crystal & space group & case & theory & remark & surface energy [J/m²] \\
\hline
(001)-oriented orthorhombic BaSrGe₃ surface & Cmcm, orthorhombic & thickness t = 8.4 Å & r2SCAN+SOC & doubtful: it includes the strain energy of another functional's geometry & 0.53 \\